Formula  Space group  Functional  Result
Na5Ca7Co4N12  Pm, no. 6  PBEsol  density 3.28 g/cm³; energy above competing phases 65 meV/atom; states at Fermi level 0.52 per eV per atom
NaTa3N4  P-3m1, no. 164  r2SCAN  density 11.55 g/cm³; energy above competing phases 176 meV/atom; cohesive energy 6.57 eV/atom; states at Fermi level 0.04 per eV per atom